First-principles data

- orthorhombic Hf3 N4 Zr1 (space group Cmmm), (001) in-plane biaxial strain of -0.75%: MACE-MPA-0 (machine-learned potential) energy relative to the unstrained cell 1.932 meV/atom, mean in-plane stress, positive in tension -3.552 GPa
- hexagonal Cu6 Ge1 Zn1 (space group P-6m2), (0001) in-plane biaxial strain of -1.6%: PET-OMAD-S (machine-learned potential) energy relative to the unstrained cell 4.562 meV/atom, mean in-plane stress, positive in tension -3.966 GPa
- orthorhombic Hf1 O8 Sn3 (space group Pmmm), [100], [001] shear strain component = +0.75%: PET-MAD-S 1.6 (machine-learned potential) energy relative to the unstrained cell 0.176 meV/atom, shear stress 0.672 GPa
- rhombohedral Ge1 Se1 Sn1 Te1 (space group R3m), (0001) in-plane biaxial strain of +1.5%: PBEsol energy relative to the unstrained cell 2.995 meV/atom, mean in-plane stress, positive in tension 1.258 GPa
- 2H-WSe2, uniaxially strained by -1.6% along [1-100]: GFN1-xTB (tight binding) energy relative to the unstrained cell 2.782 meV/atom, uniaxial stress, positive in tension -3.011 GPa
- orthorhombic Ag1 Au2 Sn1 (space group Pmm2), +3.6% strain along the [010] axis, no transverse cell relaxation: PBEsol (remark: doubtful: the k-mesh, or the interpolation on it, may be too coarse) energy relative to the unstrained cell 9.838 meV/atom, uniaxial stress, positive in tension 4.253 GPa
- orthorhombic Bi2 S3 (space group Pnma), uniaxially strained by +1% along [010]: PET-MAD-S 1.6+D3(BJ) (machine-learned potential) energy relative to the unstrained cell 0.515 meV/atom, uniaxial stress, positive in tension 0.662 GPa
- tetragonal C3 Si1 (space group P-4m2), (001) in-plane biaxial strain of -1%: Tersoff (force field) energy relative to the unstrained cell 24.45 meV/atom, mean in-plane stress, positive in tension -40.12 GPa
- trigonal C6 Si5 Sn1 (space group P3m1), (0001) in-plane biaxial strain of -1.5%: PET-OMat-S (machine-learned potential) energy relative to the unstrained cell 7.841 meV/atom, mean in-plane stress, positive in tension -7.551 GPa
- Mo2S3Se (space group P3m1), +0.5% uniaxial strain along [1-100]: MACE-MPA-0+D3(BJ) (machine-learned potential) energy relative to the unstrained cell 0.355 meV/atom, uniaxial stress, positive in tension 1.247 GPa
- monoclinic S1 Se1 Sn4 Te2 (space group P2/m), (001) in-plane biaxial strain of +1.5%: PBE energy relative to the unstrained cell 2.301 meV/atom, mean in-plane stress, positive in tension 0.883 GPa
- WC-type NbN (space group P-6m2), (0001) in-plane biaxial strain of +1%: PET-MAD-S 1.6 (machine-learned potential) energy relative to the unstrained cell 3.963 meV/atom, mean in-plane stress, positive in tension 5.794 GPa
- trigonal Cd2 Hg3 Mg1 Se6 (space group P3m1), uniaxially strained by +2% along [1-100]: PET-OMat-S (machine-learned potential) energy relative to the unstrained cell 1.612 meV/atom, uniaxial stress, positive in tension 0.866 GPa
- Ti8N5 (space group P-4m2), +1.5% biaxial strain in the (100) plane, other dimensions held: GFN1-xTB (tight binding) energy relative to the unstrained cell 7.043 meV/atom, mean in-plane stress, positive in tension 6.029 GPa
- orthorhombic C1 Mo1 N3 Ti3 (space group Amm2), (001) in-plane biaxial strain of -1%: MACE-MPA-0 (machine-learned potential) energy relative to the unstrained cell 3.839 meV/atom, mean in-plane stress, positive in tension -6.591 GPa
- trigonal Bi4 Sn1 Te7 (space group P-3m1), (0001)-plane biaxial strain: +3.6%, cell clamped out of plane: rev-vdW-DF2 energy relative to the unstrained cell 22.39 meV/atom, mean in-plane stress, positive in tension 2.683 GPa
- trigonal Bi2 Sb1 Te3 (space group P3m1), (0001) in-plane biaxial strain of +2%: PBE+D3(BJ) energy relative to the unstrained cell 5.226 meV/atom, mean in-plane stress, positive in tension 1.256 GPa
- Ga4Te2SeS (space group P3m1), +2.4% biaxial strain in the (0001) plane: PBEsol+D3(BJ) energy relative to the unstrained cell 7.847 meV/atom, mean in-plane stress, positive in tension 2.116 GPa
- B27 TiSi, (001)-plane biaxial strain: +3.6%, cell clamped out of plane: PBEsol energy relative to the unstrained cell 39.17 meV/atom, mean in-plane stress, positive in tension 11.31 GPa
- Al1 Cl3, 2D form, +1% in-plane biaxial strain: r2SCAN energy relative to the unstrained cell 0.459 meV/atom, mean in-plane stress, positive in tension 0.583 N/m
- orthorhombic Na2 Ni1 O2 (space group Immm), uniaxially strained by +1% along [100]: PET-MAD-S 1.6 (machine-learned potential) energy relative to the unstrained cell 0.883 meV/atom, uniaxial stress, positive in tension 2.343 GPa
- hexagonal Mo1 Ru6 W1 (space group P-6m2), uniaxially strained by -1% along [0001]: PET-OMAD-S (machine-learned potential) energy relative to the unstrained cell 2.054 meV/atom, uniaxial stress, positive in tension -4.782 GPa
- tetragonal Au1 I1 (space group P42/ncm), (001) in-plane biaxial strain of +3%: PBE+D3(BJ) energy relative to the unstrained cell 3.301 meV/atom, mean in-plane stress, positive in tension 0.509 GPa
- NaCl-type AgCl, uniaxially strained by -0.75% along [110]: PBEsol energy relative to the unstrained cell 0.062 meV/atom, uniaxial stress, positive in tension -0.121 GPa
- baddeleyite-type HfO2, (100)-plane biaxial strain: -1.5%, cell clamped out of plane: PBEsol energy relative to the unstrained cell 7.831 meV/atom, mean in-plane stress, positive in tension -7.538 GPa
- monoclinic Cd1 Ga4 O8 Zn1 (space group C2/m), (001) in-plane biaxial strain of -1%: GFN1-xTB (tight binding) energy relative to the unstrained cell 1.244 meV/atom, mean in-plane stress, positive in tension -1.767 GPa
- K2MgHfO4 (space group C2/m), -1% uniaxial strain along [001]: PBEsol energy relative to the unstrained cell 0.744 meV/atom, uniaxial stress, positive in tension -1.608 GPa
- monoclinic Ge1 O7 Sc2 Si1 (space group Cm), (001)-plane biaxial strain: +3%, cell clamped out of plane: MACE-MPA-0+D3(BJ) (machine-learned potential) energy relative to the unstrained cell 21.55 meV/atom, mean in-plane stress, positive in tension 9.022 GPa
- perite (PbBiO2Cl), [010], [001] shear strain component = +4.5%: PET-OMat-S (machine-learned potential) energy relative to the unstrained cell 1.337 meV/atom, shear stress 0.498 GPa
- rhombohedral Cd1 Mg1 O6 Sn2 (space group R3), [11-20], [0001] shear strain component = +5.4%: MACE-MPA-0 (machine-learned potential) energy relative to the unstrained cell 4.786 meV/atom, shear stress 2.255 GPa
- SiGe (space group I-4m2), +3% uniaxial strain along [110], other dimensions held: Tersoff (force field) energy relative to the unstrained cell 8.361 meV/atom, uniaxial stress, positive in tension 4.094 GPa
- cubic double perovskite Ba2YNbO6, (111) in-plane biaxial strain of +0.5%: r2SCAN energy relative to the unstrained cell 0.620 meV/atom, mean in-plane stress, positive in tension 1.294 GPa